formula	space group	theory	wavenumber of the lowest-lying optical phonon at the Brillouin zone centre (negative if imaginary) [cm^-1]	phonon resistivity ρph perpendicular to c at T = 300 K [micro-ohm cm]	c-axis electron-phonon resistivity at 300 K [micro-ohm cm]	λe-ph	electronic MFP λe (T = 300 K) [nm]
Au-Li compound Au₄Li	No. 139	GGA-PBEsol	38.94	2.787	8.162	0.218	28.65